Relaxed structures from a DFT study of these cases:
- a regular Si-Si bond with added NH near the interface of Si4O5N2 on Si(001)
- a regular Si-Si bond near the interface of Si4O5N2 on Si(001)

They can include metastable forms and reference structures, such as a clean host or a free molecule. Learned potentials proposed many of the starting structures, and made any amorphous part.

A periodic cell (H7N23O54Si154, charge +2), relaxed in r2SCAN:
238
Lattice="11.5491 0 0 0 11.5491 0 -0.5436 -0.5228 28.8671" pbc="T T T"
O 10.916 7.21 0.179
O 5.098 5.859 0.322
O 0.411 11.328 0.255
O 3.339 11.333 0.311
Si 10.314 11.388 0.449
Si 9.335 3.809 0.535
Si 4.986 11.242 0.546
Si 2.073 3.513 0.616
Si 4.571 7.385 0.586
N 6.11 3.123 0.719
Si 4.821 4.37 0.895
Si 9.458 7.431 0.98
Si 2.267 7.534 0.991
Si 1.861 11.323 1.073
H 6.907 3.493 1.242
O 5.602 7.963 1.708
Si 5.695 1.611 1.844
Si 9.619 1.766 1.783
Si 9.565 9.559 1.933
Si 1.568 5.52 1.979
Si 1.835 1.805 2.188
Si 9.185 5.499 2.2
Si 5.555 9.548 2.23
Si 1.826 9.395 2.333
Si 5.151 5.033 3.064
Si 7.657 1.688 3.251
Si 3.832 1.856 3.394
Si 11.382 1.861 3.405
Si 11.224 5.574 3.432
Si 7.621 9.597 3.362
Si 11.349 9.461 3.486
Si 7.374 5.566 3.671
Si 3.196 5.841 3.681
Si 3.706 9.568 3.674
Si 7.601 3.56 4.845
Si 3.82 3.714 4.849
Si 11.4 3.714 4.84
Si 11.308 7.53 4.817
Si 7.49 7.642 4.792
Si 7.602 11.441 4.793
Si 11.39 11.453 4.76
Si 3.746 -0.009 4.874
Si 3.595 7.682 5.051
Si 1.755 -0.039 6.143
Si 5.676 -0.103 6.184
Si 9.504 -0.107 6.175
Si 9.504 3.672 6.239
Si 1.783 3.77 6.194
Si 5.617 7.579 6.237
Si 9.405 7.556 6.192
Si 5.709 3.669 6.263
Si 1.632 7.637 6.284
Si 9.449 9.512 7.536
Si 1.702 9.602 7.548
Si 1.783 1.828 7.553
Si 5.639 1.754 7.608
Si 9.492 1.763 7.601
Si 5.658 5.64 7.58
Si 9.44 5.635 7.567
Si 1.761 5.682 7.59
Si 5.603 9.527 7.565
Si -0.129 1.798 8.945
Si 3.694 1.769 8.925
Si 11.372 5.645 8.945
Si 3.706 5.652 8.935
Si 3.641 9.531 8.884
Si 7.535 9.522 8.919
Si 11.362 9.56 8.925
Si 7.557 1.766 8.954
Si 7.549 5.642 8.969
Si -0.152 -0.116 10.343
Si 3.66 -0.143 10.301
Si 7.53 -0.14 10.341
Si -0.153 3.705 10.3
Si 3.694 3.691 10.27
Si 7.532 3.69 10.287
Si -0.144 7.626 10.263
Si 3.671 7.623 10.26
Si 7.54 7.607 10.283
Si 1.784 3.668 11.65
Si 5.606 3.698 11.639
Si 9.452 3.653 11.622
Si 9.482 7.63 11.619
Si 5.594 7.68 11.616
Si 1.778 -0.153 11.715
Si 5.568 -0.139 11.676
Si 9.465 -0.121 11.697
Si 1.762 7.578 11.663
Si 9.496 5.633 12.835
Si 5.544 5.712 12.853
Si 5.567 1.775 13.032
Si 1.764 5.601 12.969
Si 1.756 1.771 13.081
Si 9.448 1.782 13.077
Si 1.818 9.474 13.093
Si 5.622 9.54 13.12
Si 9.464 9.513 13.074
Si 7.528 5.787 14.04
Si -0.207 5.445 14.253
Si 3.701 5.685 14.318
Si 7.483 1.736 14.394
Si -0.142 9.426 14.403
Si -0.177 1.715 14.458
Si 3.681 1.824 14.457
Si 3.723 9.469 14.541
Si 7.565 9.639 14.515
Si 7.33 3.871 15.29
Si -0.121 7.37 15.53
Si 7.532 7.56 15.588
Si -0.18 -0.238 15.817
Si 3.739 -0.094 15.832
Si -0.259 3.62 15.846
Si 3.617 3.82 15.759
Si 3.735 7.483 15.885
Si 7.621 -0.007 16.065
Si 9.068 3.859 16.754
Si 5.629 4.45 16.813
Si 9.487 7.092 16.774
Si 5.782 6.803 16.947
Si 1.682 6.886 16.941
Si 1.748 0.17 17.039
H 1.729 1.669 17.05
Si 1.707 4.377 17.079
Si 5.58 -0.043 17.33
N 9.291 5.434 17.399
Si 9.678 -0.047 17.479
O 8.304 2.763 17.788
O 1.352 7.849 18.237
O 5.363 10.106 18.222
N 5.649 1.34 18.448
O 6.047 3.951 18.357
N 9.768 7.635 18.415
O 10.25 1.116 18.517
O 6.282 6.976 18.504
O 9.45 10.235 18.47
Si 6.905 2.593 18.622
O 1.99 3.703 18.557
Si 9.705 6.003 18.937
Si 1.845 -0.063 19.377
O 11.138 5.435 19.443
Si 9.373 8.932 19.428
N 3.56 -0.112 19.633
O 3.404 8.659 19.56
Si 4.421 9.927 19.561
Si 1.797 8.37 19.697
Si 4.539 1.312 19.813
Si 7.135 7.039 19.882
Si 10.869 1.318 20.023
N 1.046 1.479 19.956
Si 1.924 3.029 20.037
N 7.792 8.641 20.029
O 7.41 2.288 20.121
N 8.483 5.896 20.106
N 1.18 9.986 20.077
N 3.481 2.515 20.593
O 1.348 7.093 20.685
O 7.546 -0.337 20.841
Si 0.445 5.688 20.805
O 10.357 9.021 20.77
O 5.396 9.678 20.827
O 10.587 -0.007 20.897
O 10.146 2.499 20.876
H 6.144 6.797 20.932
O 1.325 4.286 20.977
Si 6.998 9.709 21.087
Si -0.124 10.195 21.182
Si 7.045 1.157 21.251
N 5.364 1.15 21.373
Si 9.012 5.601 21.704
N 10.741 5.836 22.014
H 2.895 0.513 22.115
Si 3.872 1.605 22.092
Si 9.255 2.642 22.245
O 8.62 4.122 22.221
O 8.004 1.622 22.467
O 8.106 6.637 22.556
O 7.278 9.21 22.623
O 0.486 10.39 22.689
Si 7.217 7.742 23.301
O 5.638 7.307 23.359
O 10.193 2.399 23.536
O 3.922 2.036 23.681
H 1.324 4.75 23.662
Si 10.948 6.096 23.701
O 10.781 7.669 24.102
Si 0.968 10.873 24.178
H 7.056 4.32 24.347
N 0.856 5.398 24.282
O 3.225 7.994 24.313
O 2.477 -0.086 24.39
O 9.651 5.448 24.456
O 0.032 0.528 24.718
Si 4.702 7.409 24.668
Si 3.562 0.999 24.917
Si 10.427 1.632 24.928
N 7.824 7.662 24.91
N 0.868 9.434 25.104
N 7.125 4.85 25.208
Si 8.395 6.011 25.307
Si 10.904 8.698 25.348
O 4.901 0.208 25.384
O 4.614 5.932 25.398
O 9.78 9.853 25.427
O 9.133 0.865 25.541
Si 2.188 8.449 25.499
N 5.369 8.525 25.799
Si 1.361 5.506 25.917
O 10.818 2.77 26.005
Si 7.05 8.754 26.001
N 7.257 10.476 25.981
O 3.068 1.873 26.208
Si 5.759 5.085 26.2
O 1.815 7.029 26.199
Si 8.878 10.96 26.199
O 2.503 4.416 26.32
Si 5.903 -0.199 26.594
O 2.95 9.337 26.607
O 10.894 7.891 26.754
N 5.109 3.609 26.916
N 8.894 6.109 26.934
Si 3.381 3.252 27.01
N 0.037 5.222 26.991
Si 4.427 9.001 27.13
O 6.409 1.16 27.34
Si -0.408 3.601 27.328
O 6.325 5.978 27.441
Si 10.48 6.471 27.425
O 7.451 8.344 27.531
N 5.096 10.426 27.831
O 9.207 10.998 27.801
Si 6.194 2.65 27.857
Si 7.657 6.77 27.924
O 0.717 2.728 28.1
O 7.599 3.32 28.247
O 4.29 7.791 28.175
O 10.032 3.719 28.489
H 1.223 7.264 28.496
N 3.102 3.134 28.758

A periodic cell (H7N23O54Si154), relaxed in r2SCAN:
238
Lattice="11.5491 0 0 0 11.5491 0 -0.5436 -0.5228 28.8671" pbc="T T T"
O 10.937 7.275 0.171
O 0.411 11.294 0.224
O 3.316 11.338 0.293
Si 10.324 11.397 0.464
Si 2.022 3.536 0.648
Si 9.312 3.842 0.577
Si 4.956 11.204 0.571
O 5.218 6.018 0.669
Si 4.576 7.511 0.65
N 6.043 2.805 0.764
Si 9.496 7.453 1.015
Si 2.272 7.57 1.018
Si 1.843 11.329 1.081
H 6.712 3.374 1.282
Si 4.474 3.564 1.373
Si 9.64 1.781 1.794
O 5.579 8.113 1.788
Si 5.799 1.375 1.92
Si 1.729 5.528 2.036
Si 9.57 9.586 1.963
Si 1.791 1.795 2.195
Si 9.352 5.524 2.238
Si 5.418 5.448 2.255
Si 5.524 9.67 2.314
Si 1.845 9.424 2.373
Si 7.715 1.645 3.294
Si 3.832 1.986 3.254
Si 11.376 1.834 3.438
Si 7.63 9.649 3.397
Si 7.409 5.635 3.498
Si 11.369 5.58 3.454
Si 11.361 9.47 3.514
Si 3.548 5.742 3.59
Si 3.689 9.654 3.766
Si 7.516 3.628 4.737
Si 3.715 3.757 4.838
Si 11.348 7.525 4.833
Si 7.518 7.639 4.759
Si 11.395 11.445 4.808
Si 3.739 0.11 4.897
Si 11.389 3.704 4.857
Si 7.634 11.445 4.867
Si 3.652 7.643 4.953
Si 1.774 -0.056 6.175
Si 5.664 -0.103 6.199
Si 1.778 3.697 6.202
Si 5.636 3.675 6.184
Si 9.432 3.698 6.168
Si 1.705 7.59 6.241
Si 5.635 7.583 6.204
Si 9.42 7.563 6.179
Si 9.525 11.432 6.23
Si 5.653 5.629 7.536
Si 9.431 5.634 7.544
Si 1.73 9.556 7.525
Si 1.747 1.8 7.586
Si 5.635 1.779 7.579
Si 9.47 1.799 7.582
Si 1.759 5.639 7.565
Si 5.63 9.515 7.553
Si 9.467 9.491 7.558
Si 3.692 1.766 8.91
Si 7.541 1.773 8.94
Si 3.707 5.641 8.909
Si 7.537 5.637 8.941
Si 11.371 5.637 8.921
Si -0.159 9.527 8.919
Si 3.661 9.517 8.87
Si 7.542 9.507 8.923
Si -0.158 1.792 8.95
Si 3.672 7.607 10.245
Si 3.668 -0.15 10.283
Si -0.163 -0.134 10.328
Si 7.528 -0.142 10.326
Si -0.161 3.705 10.293
Si 3.694 3.686 10.257
Si 7.528 3.692 10.275
Si -0.148 7.603 10.261
Si 7.538 7.589 10.277
Si 1.782 3.664 11.637
Si 5.604 3.693 11.63
Si 9.446 3.651 11.614
Si 9.478 7.614 11.615
Si 5.59 7.665 11.607
Si 1.777 -0.158 11.693
Si 5.569 -0.148 11.666
Si 9.461 -0.139 11.686
Si 1.763 7.563 11.652
Si 9.491 5.622 12.836
Si 5.542 5.702 12.85
Si 5.566 1.767 13.021
Si 1.764 5.592 12.964
Si 1.753 1.763 13.066
Si 9.446 1.771 13.061
Si 1.813 9.466 13.075
Si 5.619 9.528 13.108
Si 9.454 9.499 13.067
Si 7.524 5.777 14.041
Si -0.208 5.438 14.249
Si 3.699 5.675 14.315
Si -0.181 1.708 14.445
Si 7.481 1.729 14.385
Si 3.678 1.816 14.445
Si -0.146 9.416 14.39
Si 3.717 9.459 14.528
Si 7.56 9.624 14.51
Si 7.328 3.861 15.289
Si -0.126 7.364 15.526
Si 7.528 7.55 15.591
Si -0.187 -0.248 15.806
Si 3.734 -0.103 15.82
Si -0.263 3.61 15.839
Si 3.614 3.809 15.755
Si 3.732 7.475 15.879
Si 7.615 -0.018 16.056
Si 9.066 3.852 16.751
Si 5.625 4.44 16.809
Si 9.485 7.084 16.775
Si 5.777 6.793 16.947
Si 1.68 6.876 16.931
Si 1.743 0.163 17.027
H 1.725 1.662 17.049
Si 1.703 4.368 17.071
Si 5.574 -0.052 17.318
N 9.288 5.425 17.405
Si 9.671 -0.06 17.469
O 8.302 2.757 17.79
O 1.349 7.832 18.236
O 5.356 10.099 18.218
N 5.641 1.331 18.441
O 6.041 3.941 18.358
N 9.764 7.626 18.421
O 10.244 1.102 18.513
O 6.276 6.965 18.508
O 9.445 10.226 18.47
Si 6.899 2.583 18.615
O 1.983 3.701 18.557
Si 9.698 5.995 18.942
Si 1.836 -0.069 19.363
Si 9.368 8.925 19.43
O 11.129 5.428 19.455
N 3.551 -0.12 19.627
O 3.397 8.652 19.56
Si 4.414 9.921 19.555
Si 1.789 8.361 19.692
Si 4.531 1.304 19.805
N 1.039 1.474 19.95
Si 7.129 7.031 19.886
Si 10.861 1.311 20.017
Si 1.917 3.024 20.033
N 7.787 8.634 20.032
O 7.402 2.275 20.115
N 8.477 5.89 20.113
N 1.172 9.978 20.062
N 3.475 2.509 20.586
O 1.34 7.088 20.687
O 7.539 -0.348 20.844
Si 0.435 5.682 20.817
O 10.353 9.019 20.772
O 5.388 9.672 20.822
O 10.585 -0.012 20.897
O 10.132 2.493 20.863
H 6.136 6.793 20.934
O 1.317 4.278 20.979
Si 6.989 9.698 21.091
Si 7.036 1.148 21.246
Si -0.122 10.19 21.181
N 5.356 1.14 21.362
Si 9.004 5.602 21.716
N 10.732 5.833 22.026
H 2.887 0.509 22.105
Si 3.867 1.598 22.089
Si 9.247 2.636 22.238
O 8.613 4.117 22.219
O 7.994 1.618 22.459
O 8.093 6.643 22.553
O 7.259 9.201 22.625
O 0.511 10.387 22.674
Si 7.207 7.738 23.322
O 5.635 7.288 23.381
O 10.194 2.384 23.514
O 3.928 2.037 23.666
H 1.262 4.712 23.702
Si 10.934 6.11 23.717
O 10.772 7.691 24.081
Si 0.99 10.872 24.171
N 0.843 5.418 24.294
O 3.232 7.978 24.329
O 2.494 -0.076 24.385
H 7.043 4.309 24.418
O 9.627 5.471 24.464
O 0.042 0.525 24.682
Si 4.708 7.398 24.703
Si 3.571 1.019 24.929
Si 10.451 1.637 24.919
N 7.822 7.676 24.922
N 0.878 9.434 25.089
N 7.117 4.858 25.264
Si 8.38 6.024 25.345
Si 10.903 8.717 25.335
O 4.908 0.224 25.388
O 4.623 5.933 25.447
O 9.787 9.879 25.415
Si 2.192 8.445 25.509
O 9.163 0.882 25.555
N 5.374 8.543 25.801
O 10.894 2.796 25.941
Si 1.344 5.509 25.942
Si 7.052 8.771 26.022
N 7.262 10.494 25.987
O 3.068 1.909 26.189
O 1.802 7.035 26.207
Si 8.886 10.976 26.214
O 2.484 4.425 26.332
Si 5.753 5.077 26.278
Si 5.915 -0.162 26.612
O 2.954 9.342 26.605
O 10.891 7.904 26.729
N 5.089 3.619 26.98
N 0.006 5.235 26.991
N 8.883 6.144 26.959
Si 3.37 3.273 27.058
Si 4.436 9.032 27.135
O 6.451 1.213 27.294
Si -0.453 3.61 27.311
Si 10.476 6.498 27.433
O 6.316 5.998 27.493
O 7.447 8.359 27.548
N 5.093 10.458 27.835
O 9.206 11 27.809
Si 6.11 2.63 27.972
Si 7.652 6.788 27.975
O 0.622 2.759 28.146
O 4.331 7.823 28.181
O 9.855 3.674 28.314
O 7.434 3.393 28.463
H 1.227 7.33 28.528
N 3.05 3.101 28.744

A periodic cell (H7N23O54Si154, charge -1, net moment 1 μB), relaxed in r2SCAN:
238
Lattice="11.5491 0 0 0 11.5491 0 -0.5436 -0.5228 28.8671" pbc="T T T"
O 10.922 7.249 0.166
Si 9.295 3.745 0.341
H 6.802 4.738 0.324
O 0.38 11.331 0.269
O 3.282 11.306 0.284
N 6.729 3.719 0.366
Si 10.284 11.386 0.491
Si 2.315 3.543 0.599
Si 4.92 11.234 0.609
O 5.13 5.994 0.739
Si 4.557 7.508 0.685
Si 9.466 7.408 0.997
Si 2.253 7.588 1.012
Si 5.198 3.389 1.097
Si 1.828 11.343 1.094
Si 9.509 1.768 1.747
O 5.539 8.096 1.841
Si 9.528 9.55 1.944
Si 1.74 5.509 1.977
Si 5.476 1.416 2.142
Si 9.239 5.417 2.101
Si 1.829 1.833 2.181
Si 5.292 5.327 2.298
Si 5.506 9.68 2.301
Si 1.79 9.426 2.371
Si 7.569 1.704 3.252
Si 11.321 1.86 3.345
Si 11.294 5.515 3.332
Si 7.599 9.649 3.388
Si 7.345 5.602 3.451
Si 11.308 9.444 3.503
Si 3.664 1.731 3.615
Si 3.453 5.637 3.619
Si 3.649 9.589 3.742
Si 7.463 3.633 4.741
Si 7.477 7.612 4.717
Si 7.573 -0.068 4.819
Si 11.334 3.693 4.816
Si 11.298 7.463 4.766
Si 11.337 11.453 4.753
Si 3.644 3.69 4.925
Si 3.617 7.576 4.941
Si 3.607 -0.081 5.055
Si 9.382 7.53 6.139
Si 1.628 -0.112 6.248
Si 9.465 -0.107 6.189
Si 1.687 3.675 6.23
Si 5.604 3.674 6.214
Si 9.387 3.69 6.153
Si 1.647 7.544 6.207
Si 5.605 7.557 6.188
Si 5.635 11.429 6.214
Si 9.397 5.621 7.532
Si 1.655 9.484 7.546
Si 9.427 9.479 7.508
Si 1.681 1.78 7.613
Si 5.594 1.767 7.59
Si 9.431 1.791 7.569
Si 1.705 5.622 7.573
Si 5.614 5.625 7.551
Si 5.589 9.486 7.55
Si 3.646 1.751 8.916
Si 7.51 1.76 8.939
Si 3.664 5.632 8.913
Si 7.509 5.628 8.942
Si 11.325 5.626 8.932
Si 3.615 9.491 8.868
Si 7.516 9.493 8.905
Si 11.321 9.494 8.926
Si 11.332 1.777 8.969
Si 3.634 -0.17 10.284
Si 7.502 -0.159 10.321
Si 11.347 -0.155 10.331
Si -0.194 3.695 10.305
Si 3.661 3.675 10.261
Si 7.502 3.682 10.276
Si -0.194 7.584 10.279
Si 3.637 7.592 10.257
Si 7.514 7.582 10.276
Si 9.416 3.643 11.624
Si 1.755 3.656 11.642
Si 5.578 3.684 11.627
Si 9.443 7.606 11.631
Si 5.566 7.658 11.605
Si 1.744 -0.171 11.693
Si 5.543 -0.162 11.661
Si 9.43 -0.154 11.695
Si 1.73 7.56 11.658
Si 9.467 5.614 12.848
Si 5.525 5.694 12.848
Si 5.548 1.757 13.018
Si 1.746 5.587 12.967
Si 1.738 1.754 13.068
Si 9.428 1.761 13.067
Si 1.792 9.461 13.083
Si 5.602 9.521 13.112
Si 9.433 9.491 13.083
Si 7.502 5.772 14.052
Si -0.222 5.439 14.256
Si 3.686 5.674 14.318
Si -0.192 1.708 14.45
Si 7.466 1.724 14.392
Si 3.667 1.81 14.448
Si -0.162 9.419 14.406
Si 3.702 9.455 14.536
Si 7.543 9.619 14.526
Si 7.321 3.858 15.3
Si -0.127 7.363 15.535
Si 7.521 7.543 15.604
Si -0.187 -0.239 15.82
Si 3.736 -0.105 15.828
Si -0.263 3.613 15.842
Si 3.611 3.806 15.757
Si 3.731 7.472 15.887
Si 7.624 -0.022 16.063
Si 9.07 3.856 16.752
Si 5.621 4.44 16.817
Si 9.486 7.083 16.777
Si 1.682 6.877 16.938
Si 1.748 0.163 17.039
Si 5.78 6.788 16.964
H 1.723 1.66 17.076
Si 1.704 4.371 17.072
Si 5.589 -0.051 17.316
N 9.293 5.425 17.42
Si 9.686 -0.04 17.489
O 8.313 2.76 17.795
O 1.371 7.848 18.244
O 5.379 10.102 18.225
N 5.666 1.33 18.447
O 6.043 3.942 18.368
N 9.788 7.628 18.423
O 6.294 6.96 18.526
O 9.491 10.234 18.484
O 10.247 1.117 18.555
Si 6.911 2.592 18.619
O 1.992 3.696 18.559
Si 9.723 5.999 18.948
Si 1.857 -0.069 19.374
Si 9.404 8.928 19.43
O 11.156 5.432 19.461
N 3.574 -0.118 19.634
O 3.429 8.655 19.578
Si 4.443 9.927 19.564
Si 1.82 8.365 19.7
Si 4.557 1.304 19.805
Si 7.16 7.044 19.894
N 1.06 1.473 19.971
Si 1.941 3.022 20.035
N 7.816 8.651 20.023
Si 10.882 1.313 20.051
O 7.42 2.311 20.124
N 8.515 5.909 20.134
N 1.202 9.979 20.088
N 3.501 2.508 20.585
O 1.383 7.085 20.69
O 7.577 -0.312 20.818
Si 0.473 5.685 20.816
O 10.383 9.014 20.78
O 5.428 9.691 20.827
O 10.612 -0.016 20.923
O 10.174 2.491 20.925
O 1.352 4.28 20.983
H 6.178 6.812 20.953
Si 7.034 9.732 21.075
Si 7.068 1.175 21.247
Si -0.096 10.186 21.202
N 5.387 1.143 21.361
Si 9.052 5.63 21.736
N 10.789 5.844 22.037
H 2.92 0.503 22.103
Si 3.897 1.593 22.086
O 8.649 4.146 22.243
Si 9.277 2.661 22.29
O 8.017 1.641 22.471
O 8.143 6.685 22.564
O 7.346 9.262 22.61
O 0.522 10.381 22.703
Si 7.264 7.803 23.313
O 5.673 7.42 23.35
O 10.188 2.442 23.6
O 3.968 2.028 23.659
H 1.354 4.713 23.709
Si 11.023 6.117 23.727
O 10.864 7.701 24.09
H 7.125 4.416 24.25
Si 1 10.892 24.194
N 0.917 5.393 24.317
O 3.245 8.076 24.312
O 2.506 -0.061 24.381
O 9.703 5.501 24.457
O 0.054 0.554 24.693
Si 4.725 7.494 24.66
Si 3.603 1.016 24.923
N 7.872 7.73 24.913
Si 10.461 1.656 24.985
N 7.153 4.967 25.096
N 0.899 9.472 25.141
O 4.631 6.002 25.333
Si 8.441 6.07 25.299
O 4.918 0.194 25.394
Si 10.935 8.723 25.357
O 9.804 9.874 25.429
Si 2.217 8.476 25.53
O 9.166 0.873 25.564
N 5.391 8.568 25.819
Si 1.428 5.499 25.973
Si 7.071 8.789 26.023
N 7.268 10.504 26.009
O 10.898 2.75 26.078
Si 5.782 5.127 26.096
O 3.104 1.924 26.164
O 1.848 7.044 26.191
Si 8.895 10.971 26.228
O 2.603 4.463 26.418
Si 5.902 -0.175 26.645
N 5.228 3.602 26.663
O 10.917 7.888 26.736
O 2.982 9.326 26.657
N 8.915 6.124 26.927
Si 3.534 3.255 27.026
N 0.071 5.228 27.009
Si 4.465 9.012 27.186
O 6.383 1.191 27.353
Si -0.292 3.59 27.407
O 6.342 5.939 27.412
Si 10.506 6.473 27.431
O 7.456 8.334 27.537
Si 6.466 2.775 27.605
O 8.043 3.194 27.658
O 9.214 10.979 27.816
Si 7.662 6.757 27.931
N 5.099 10.45 27.884
O 0.972 2.82 28.051
O 4.389 7.767 28.195
H 1.219 7.332 28.516
O 10.243 3.602 28.649
N 3.377 2.984 28.754

A periodic cell (H7N23O54Si154), relaxed in r2SCAN:
238
Lattice="11.5491 0 0 0 11.5491 0 -0.5436 -0.5228 28.8671" pbc="T T T"
O 5.036 5.933 0.171
O 10.953 7.267 0.165
O 0.412 11.346 0.273
O 3.337 11.353 0.312
Si 9.356 3.84 0.538
Si 10.316 11.406 0.483
Si 2.126 3.547 0.641
Si 4.569 7.437 0.574
Si 4.991 11.332 0.57
N 6.131 3.139 0.657
Si 4.876 4.474 0.87
Si 9.505 7.442 1.001
Si 2.279 7.546 1.016
Si 1.867 11.347 1.096
H 6.928 3.482 1.197
O 5.628 8.009 1.67
Si 9.591 1.786 1.801
Si 5.633 1.725 1.91
Si 1.699 5.527 2.037
Si 9.57 9.571 1.958
Si 1.835 1.822 2.211
Si 9.294 5.514 2.219
Si 5.561 9.586 2.223
Si 1.834 9.409 2.345
Si 5.336 4.656 3.072
Si 7.615 1.747 3.272
Si 11.367 1.864 3.415
Si 11.322 5.543 3.446
Si 7.615 9.619 3.376
Si 3.786 1.881 3.481
Si 7.403 5.621 3.544
Si 11.358 9.452 3.505
Si 3.382 5.655 3.706
Si 3.718 9.547 3.685
Si 7.578 -0.076 4.788
Si 7.537 3.646 4.804
Si 11.332 7.501 4.82
Si 7.509 7.632 4.761
Si 11.371 11.446 4.773
Si 3.697 -0.03 4.889
Si 11.36 3.688 4.889
Si 3.621 3.704 4.962
Si 3.635 7.594 4.97
Si 1.724 -0.094 6.177
Si 5.644 -0.106 6.183
Si 5.62 3.672 6.206
Si 9.434 3.659 6.233
Si 9.41 7.536 6.179
Si 1.679 7.559 6.246
Si 5.624 7.56 6.211
Si 9.476 11.433 6.179
Si 1.691 3.631 6.304
Si 1.694 9.521 7.536
Si 5.598 9.505 7.543
Si 9.441 9.488 7.529
Si 1.694 1.73 7.641
Si 5.607 1.768 7.588
Si 9.461 1.752 7.607
Si 1.724 5.615 7.594
Si 5.636 5.615 7.562
Si 9.426 5.616 7.566
Si 3.665 1.738 8.925
Si 7.519 1.745 8.945
Si 3.684 5.625 8.921
Si 3.635 9.5 8.873
Si 7.52 9.498 8.909
Si 11.352 9.512 8.923
Si 11.354 1.724 9.002
Si 7.525 5.624 8.955
Si 11.351 5.627 8.954
Si 3.645 -0.174 10.297
Si 7.507 -0.164 10.334
Si -0.18 3.674 10.301
Si 3.673 3.665 10.263
Si 7.512 3.671 10.278
Si -0.176 7.594 10.278
Si 3.65 7.593 10.252
Si 7.519 7.583 10.277
Si -0.193 -0.181 10.373
Si 1.763 3.645 11.645
Si 9.427 3.63 11.622
Si 5.587 3.675 11.632
Si 9.452 7.608 11.629
Si 5.572 7.655 11.611
Si 1.76 -0.184 11.714
Si 5.55 -0.169 11.675
Si 9.429 -0.167 11.713
Si 1.742 7.556 11.662
Si 9.47 5.608 12.839
Si 5.527 5.688 12.849
Si 5.551 1.751 13.026
Si 1.747 5.578 12.966
Si 1.739 1.746 13.076
Si 9.428 1.754 13.072
Si 1.8 9.449 13.098
Si 5.603 9.513 13.121
Si 9.43 9.481 13.094
Si 7.505 5.765 14.046
Si -0.225 5.428 14.251
Si 3.685 5.663 14.316
Si 7.465 1.717 14.395
Si -0.162 9.407 14.406
Si -0.195 1.697 14.452
Si 3.666 1.803 14.451
Si 3.706 9.446 14.544
Si 7.539 9.612 14.53
Si 7.314 3.851 15.297
Si -0.136 7.352 15.533
Si 7.513 7.535 15.6
Si -0.194 -0.254 15.819
Si 3.728 -0.112 15.831
Si -0.275 3.603 15.842
Si 3.603 3.799 15.758
Si 3.723 7.461 15.886
Si 7.608 -0.025 16.068
Si 9.055 3.847 16.755
Si 5.612 4.431 16.816
Si 9.474 7.076 16.778
Si 1.671 6.868 16.936
Si 1.738 0.159 17.036
Si 5.766 6.782 16.959
H 1.718 1.657 17.055
Si 1.692 4.36 17.073
Si 5.571 -0.056 17.329
N 9.278 5.419 17.412
Si 9.668 -0.057 17.48
O 8.295 2.752 17.796
O 1.352 7.835 18.238
O 5.355 10.096 18.231
O 6.03 3.937 18.366
N 9.762 7.622 18.422
O 10.237 1.107 18.526
N 5.641 1.327 18.453
O 6.268 6.959 18.52
O 9.452 10.225 18.478
Si 6.894 2.583 18.623
O 1.976 3.693 18.558
Si 9.696 5.991 18.944
Si 1.837 -0.071 19.372
Si 9.371 8.921 19.432
O 11.13 5.425 19.451
N 3.551 -0.121 19.64
O 3.4 8.651 19.572
Si 4.416 9.92 19.569
Si 1.791 8.36 19.695
Si 4.532 1.302 19.815
Si 7.129 7.033 19.892
Si 10.858 1.311 20.029
N 1.037 1.471 19.96
Si 1.916 3.021 20.036
N 7.787 8.637 20.03
O 7.399 2.29 20.126
N 8.478 5.893 20.119
N 1.172 9.976 20.07
N 3.475 2.511 20.588
O 1.346 7.084 20.686
O 7.54 -0.334 20.835
Si 0.439 5.681 20.811
O 10.355 9.014 20.776
O 5.395 9.675 20.834
O 10.579 -0.017 20.899
O 10.14 2.491 20.887
H 6.142 6.796 20.947
O 1.32 4.278 20.979
Si 6.999 9.71 21.089
Si -0.124 10.19 21.184
Si 7.038 1.158 21.254
N 5.358 1.147 21.374
Si 9.011 5.609 21.72
N 10.742 5.839 22.02
H 2.89 0.519 22.114
Si 3.868 1.609 22.095
O 8.616 4.126 22.229
Si 9.251 2.645 22.259
O 7.998 1.623 22.469
O 8.109 6.658 22.558
O 7.297 9.227 22.623
O 0.508 10.403 22.676
Si 7.231 7.764 23.32
O 5.652 7.344 23.37
O 10.185 2.413 23.55
O 3.921 2.056 23.671
H 1.31 4.756 23.677
Si 10.959 6.125 23.706
O 10.786 7.705 24.072
Si 0.989 10.89 24.171
N 0.873 5.441 24.28
O 3.247 8.027 24.309
O 2.494 -0.061 24.383
H 7.085 4.336 24.357
O 9.659 5.48 24.455
O 0.048 0.547 24.689
Si 4.72 7.447 24.688
Si 3.58 1.023 24.924
Si 10.453 1.652 24.945
N 7.84 7.691 24.921
N 0.882 9.451 25.085
N 7.14 4.885 25.205
Si 8.41 6.038 25.326
Si 10.916 8.722 25.334
O 4.927 0.234 25.36
O 4.633 5.967 25.401
O 9.8 9.883 25.424
Si 2.209 8.48 25.497
O 9.169 0.887 25.571
N 5.383 8.568 25.812
Si 1.388 5.531 25.923
O 10.888 2.791 25.997
Si 7.064 8.781 26.022
N 7.278 10.5 25.98
O 3.089 1.898 26.206
Si 5.774 5.112 26.207
O 1.846 7.057 26.193
Si 8.898 10.978 26.224
O 2.524 4.43 26.292
Si 5.928 -0.157 26.588
O 2.964 9.404 26.574
O 10.922 7.901 26.722
N 5.135 3.63 26.887
N 8.921 6.135 26.941
Si 3.404 3.279 27.025
N 0.063 5.242 26.987
Si 4.431 9.076 27.139
O 6.479 1.212 27.266
Si -0.36 3.615 27.342
O 6.357 6.021 27.423
Si 10.511 6.493 27.427
O 7.482 8.369 27.542
Si 6.226 2.678 27.845
N 5.099 10.503 27.828
O 9.221 10.997 27.818
Si 7.688 6.793 27.948
O 0.766 2.757 28.113
O 7.626 3.37 28.232
O 4.269 7.873 28.172
O 10.053 3.713 28.465
H 1.248 7.269 28.514
N 3.145 3.167 28.756
